Simulation summary

Within an estimate of Eu²⁺'s light (r2SCAN+U ΔSCF and a learned potential's force constants), rock-salt potassium bromide in Fm-3m is found to have an estimated Stokes shift of Eu²⁺ of 0.19 eV and an estimated width of Eu²⁺'s emission band at 300 K of 168 meV.
Within an estimate of Eu²⁺'s light (r2SCAN+U ΔSCF and a learned potential's force constants), strontium bromide in Pbca is found to have an estimated Stokes shift of Eu²⁺ of 0.14 eV and an estimated width of Eu²⁺'s emission band at 300 K of 143 meV.
strontium thioaluminate in I-42d was studied in an estimate of Eu²⁺'s light (r2SCAN+U ΔSCF and a learned potential's force constants), where its estimated Stokes shift of Eu²⁺ equals 0.17 eV and its estimated width of Eu²⁺'s emission band at 300 K equals 163 meV.
Within an estimate of Eu²⁺'s light (r2SCAN+U ΔSCF and a learned potential's force constants), Ba<sub>2</sub>CsBr<sub>3</sub>Cl<sub>2</sub> in P2<sub>1</sub>/c is found to have an estimated Stokes shift of Eu²⁺ of 0.15 eV and an estimated width of Eu²⁺'s emission band at 300 K of 150 meV.
Within an estimate of the light of Eu²⁺ (r2SCAN+U ΔSCF and a learned potential's force constants for a structure that it relaxed and DFT didn't), hieratite (potassium hexafluorosilicate) is found to have an estimated Stokes shift of Eu²⁺ of 0.18 eV and an estimated width of Eu²⁺'s emission band at 300 K of 164 meV.
KRbSiF<sub>6</sub> in F-43m (site: Rb) was studied in an estimate of Eu²⁺'s light (r2SCAN+U ΔSCF and a learned potential's force constants), where its estimated Stokes shift of Eu²⁺ equals 0.19 eV and its estimated width of Eu²⁺'s emission band at 300 K equals 170 meV.
KBa4B3N6 in R-3m (site: Ba2) was studied in an estimate of the light of Eu²⁺ (r2SCAN+U ΔSCF and a learned potential's force constants), where its estimated Stokes shift of Eu²⁺ equals 0.39 eV and its estimated width of Eu²⁺'s emission band at 300 K equals 254 meV.
AlSrH<sub>4</sub>Cl in P3m1 was studied in an estimate of Eu²⁺'s light (r2SCAN+U ΔSCF and a learned potential's force constants), where its estimated Stokes shift of Eu²⁺ equals 0.28 eV and its estimated width of Eu²⁺'s emission band at 300 K equals 252 meV.
SrBa<sub>2</sub>Br<sub>6</sub> in Immm was studied in an estimate of Eu²⁺'s light (r2SCAN+U ΔSCF and a learned potential's force constants), where its estimated Stokes shift of Eu²⁺ equals 0.10 eV and its estimated width of Eu²⁺'s emission band at 300 K equals 121 meV.
CaBaSiO<sub>4</sub> in Pnma was studied in an estimate of Eu²⁺'s light (r2SCAN+U ΔSCF and a learned potential's force constants), where its estimated Stokes shift of Eu²⁺ equals 0.62 eV and its estimated width of Eu²⁺'s emission band at 300 K equals 310 meV.
Within r2SCAN+U ΔSCF estimate (by force constants at a structure that a learned potential relaxed and DFT didn't), ordered Na<sub>0.5</sub>Li<sub>1.5</sub>Se in P-4m2 is found to have an estimated Stokes shift of Eu²⁺ of 0.24 eV and an estimated width of Eu²⁺'s emission band at 300 K of 190 meV.
Within an estimate of Eu²⁺'s light (r2SCAN+U ΔSCF and a learned potential's force constants), barium hydride bromide in P4/nmm is found to have an estimated Stokes shift of Eu²⁺ of 0.76 eV and an estimated width of Eu²⁺'s emission band at 300 K of 387 meV.
Within an estimate of the light of Eu²⁺ (r2SCAN+U ΔSCF and a learned potential's force constants for a structure that it relaxed and DFT didn't), NaKSiO<sub>3</sub> in P2<sub>1</sub> is found to have an estimated Stokes shift of Eu²⁺ of 0.45 eV and an estimated width of Eu²⁺'s emission band at 300 K of 271 meV.
strontium hydride iodide in P4/nmm was studied in an estimate of Eu²⁺'s light (r2SCAN+U ΔSCF and a learned potential's force constants), where its estimated Stokes shift of Eu²⁺ equals 0.37 eV and its estimated width of Eu²⁺'s emission band at 300 K equals 287 meV.
MgSr<sub>2</sub>Br<sub>6</sub> in P2<sub>1</sub>/c was studied in an estimate of Eu²⁺'s light (r2SCAN+U ΔSCF and a learned potential's force constants), where its estimated Stokes shift of Eu²⁺ equals 0.16 eV and its estimated width of Eu²⁺'s emission band at 300 K equals 153 meV.